DFT results

Q: What does r2SCAN+rVV10 give for amorphous Zr18.4Hf16.3O56.8N8.5 (remark: a learned potential made the glass)?
A: The density is 7.592 g/cm³, the Young's modulus is 160 GPa, the mean coordination of the cations is 6.44, the mean bond length is 2.135 Å and the formation energy is -3.41 eV/atom.

Task: estimate the r2SCAN+rVV10 result for amorphous Zr36La26Si26Hf12 oxide (remark: a learned potential made the glass).
Answer: density 5.483 g/cm³, Young's modulus 103 GPa, mean coordination of the cations 6.00, mean bond length 2.161 Å and formation energy -3.54 eV/atom

Q: What does r2SCAN+rVV10 give for amorphous Nb15.7Si15.1O69.3 (remark: a learned potential made the glass)?
A: The density is 3.256 g/cm³, the Young's modulus is 63.8 GPa, the mean coordination of the cations is 4.68, the mean bond length is 1.801 Å and the formation energy is -2.88 eV/atom.

Q: What does r2SCAN+rVV10 give for amorphous Ge32Te53Se15 (remark: a learned potential made the glass)?
A: The density is 5.230 g/cm³, the Young's modulus is 21.9 GPa, the mean coordination is 2.68, the mean bond length is 2.608 Å and the formation energy is 0.00283 eV/atom.

Task: estimate the DFT (r2SCAN) result for amorphous Si17.2Al10.2Y9.1O63.4 (remark: a learned potential made the glass).
Answer: formation energy -3.197 eV/atom

Q: What does r2SCAN+rVV10 give for amorphous Zn30.4Sn9.1Hf3.9O56.5 (remark: a learned potential made the glass)?
A: The density is 6.318 g/cm³, the Young's modulus is 102 GPa, the mean coordination of the cations is 4.75, the mean bond length is 2.022 Å and the formation energy is -1.86 eV/atom.

Task: estimate the DFT (r2SCAN) result for amorphous Ta26.7Sr3.3O70 (remark: a learned potential made the glass).
Answer: static dielectric constant 20.5

Q: What does DFT (r2SCAN) give for amorphous In26Ga10.2Sn3.1O60.6 (remark: a learned potential made the glass)?
A: The static dielectric constant is 15.3.

Task: estimate the r2SCAN with HSE06's shift result for amorphous Si79Mg16Zr5 oxide (remark: a learned potential made the glass).
Answer: calculated Tauc gap 6.25 eV and refractive index at 633 nm 1.526

Q: What does r2SCAN with HSE06's shift give for amorphous Na14.6Si14.6Al13.7O57.1 (remark: a learned potential made the glass)?
A: The calculated Tauc gap is 5.67 eV and the refractive index at 633 nm is 1.513.

Task: estimate the r2SCAN+D3 result for amorphous SbTe (atomic ratio Sb:Te = 17:83) (remark: a learned potential made the glass).
Answer: formation energy 0.0557 eV/atom

Q: What does r2SCAN with HSE06's shift give for amorphous Sn26Si3.9W2.6O67.5 (remark: a learned potential made the glass)?
A: The calculated Tauc gap is 2.89 eV and the refractive index at 633 nm is 2.005.

Task: estimate the r2SCAN+rVV10 result for amorphous Hf23.2Si7.3Al4.1O62.2N3.3 (remark: a learned potential made the glass).
Answer: density 7.427 g/cm³, Young's modulus 138 GPa, mean coordination of the cations 5.55, mean bond length 2.010 Å and formation energy -3.37 eV/atom

Task: estimate the r2SCAN with HSE06's shift result for amorphous La52Al48 oxide (remark: a learned potential made the glass).
Answer: calculated Tauc gap 5.68 eV and refractive index at 633 nm 1.901

Task: estimate the r2SCAN with HSE06's shift result for amorphous Si25.8Al12.1O46.5N15.5 (remark: a learned potential made the glass).
Answer: calculated Tauc gap 5.77 eV and refractive index at 633 nm 1.669

Q: What does r2SCAN with HSE06's shift give for amorphous GeSbSe (atomic ratio Ge:Sb:Se = 23:23:54) (remark: a learned potential made the glass; this method failed a lab check: Tauc gap, between like materials)?
A: The calculated Tauc gap is 1.10 eV.

Task: estimate the r2SCAN with HSE06's shift result for non-crystalline 76.9SnO$_2$·9.9Ga$_2$O$_3$·13.2HfO$_2$ (remark: a learned potential made the glass).
Answer: calculated Tauc gap 2.66 eV and refractive index at 633 nm 2.062

Task: estimate the r2SCAN+rVV10 result for amorphous Ga8.3La7.9Te19.8O64 (remark: a learned potential made the glass).
Answer: density 5.531 g/cm³, Young's modulus 51.7 GPa, mean coordination of the cations 4.83, mean bond length 2.131 Å and formation energy -1.87 eV/atom

Task: estimate the r2SCAN with HSE06's shift result for amorphous SnGeTeS (atomic ratio Sn:Ge:Te:S = 15:17:53:15) (remark: a learned potential made the glass).
Answer: refractive index at 1550 nm 4.232

Q: What does r2SCAN with HSE06's shift give for amorphous Hf22.1Zr8.3Mg5.8O58N5.7 (remark: a learned potential made the glass)?
A: The calculated Tauc gap is 4.41 eV and the refractive index at 633 nm is 2.121.

Task: estimate the r2SCAN with HSE06's shift result for amorphous In50Ga30Ge20 oxide (remark: a learned potential made the glass).
Answer: refractive index at 633 nm 1.986

Task: estimate the r2SCAN with HSE06's shift result for amorphous Si76Ge17Zn7 oxide (remark: a learned potential made the glass).
Answer: calculated Tauc gap 6.01 eV and refractive index at 633 nm 1.523

Q: What does r2SCAN+rVV10 give for amorphous Al57Si36P7 oxide (remark: a learned potential made the glass)?
A: The density is 2.608 g/cm³, the Young's modulus is 91.9 GPa, the mean coordination of the cations is 4.16, the mean bond length is 1.711 Å and the formation energy is -3.02 eV/atom.

Task: estimate the DFT (r2SCAN) result for amorphous Nb43Ta30Ti27 oxide (remark: a learned potential made the glass).
Answer: static dielectric constant 22.4

Q: What does r2SCAN+rVV10 give for amorphous Ti21.4Ga14.3O64.3 (remark: a learned potential made the glass)?
A: The density is 4.408 g/cm³, the Young's modulus is 120 GPa, the mean coordination of the cations is 5.27, the mean bond length is 1.926 Å and the formation energy is -2.82 eV/atom.

Task: estimate the r2SCAN+rVV10 result for amorphous zirconium dioxide (remark: a learned potential made the glass).
Answer: density 5.580 g/cm³, Young's modulus 142 GPa, mean coordination of the cations 6.58, mean bond length 2.134 Å and formation energy -3.67 eV/atom

Q: What does DFT (r2SCAN) give for amorphous Nb17Hf9.3Ta3.6O70.1 (remark: a learned potential made the glass)?
A: The static dielectric constant is 16.9.

Q: What does r2SCAN+rVV10 give for amorphous GeTeSe (atomic ratio Ge:Te:Se = 48:12:40) (remark: a learned potential made the glass)?
A: The density is 4.893 g/cm³, the Young's modulus is 27.4 GPa, the mean coordination is 2.97, the mean bond length is 2.541 Å and the formation energy is -0.0862 eV/atom.

Q: What does r2SCAN with HSE06's shift give for amorphous Ta16Ti14.7O69.3 (remark: a learned potential made the glass)?
A: The calculated Tauc gap is 4.22 eV and the refractive index at 633 nm is 2.222.

Task: estimate the r2SCAN+D3 result for amorphous Ge20Se80 (remark: a learned potential made the glass).
Answer: formation energy -0.0902 eV/atom

Q: What does r2SCAN with HSE06's shift give for amorphous Si23.4Sr14.9O61.7 (remark: a learned potential made the glass)?
A: The calculated Tauc gap is 6.14 eV and the refractive index at 633 nm is 1.612.

Q: What does r2SCAN+D3 give for amorphous GaGeSe (atomic ratio Ga:Ge:Se = 12:20:68) (remark: a learned potential made the glass)?
A: The formation energy is -0.283 eV/atom.